Simulation summary

compound, case, theory, remark, oxygen K-edge XAS onset (0.25 Mb cross-section threshold) [eV], center of gravity of the O K-edge absorption from 528 to 548 eV [eV], O K-edge XAS peak position (1st of 3 peaks) [eV], O K-edge absorption peak energy (2nd of 3 peaks) [eV], energy of the 3rd of 3 absorption maxima at the oxygen K edge [eV]
InGaZnO4 with an amorphous structure, "O atom (neighbours Ga at 1.84 Å (which has 4 O), In at 2.11 Å (5 O), In at 2.14 Å (5 O)), defect-free quenched configuration #3, spectral broadening 1 eV, measured ZnO peak used as the energy calibration standard", r²SCAN with a full core hole, such values missed their lab check; a learned potential made the glass, 531.50, 538.56, 533.0, 537.4, 543.8